GGA-PBEsol run on LaLuTa2O8 in C2 finished: lattice constant a = 7.022 Å, lattice constant b = 11.07 Å, lattice constant c = 5.075 Å, density = 8.800 g/cm³, mean distance to the nearest neighbour = 1.976 Å, β of the conventional cell = 129.7 °
PET-OMat-S (machine-learned potential) run on Sb3N5 in Cmcm, #63, -1.2% uniaxial strain along [001] finished: volume = 14 Å³/atom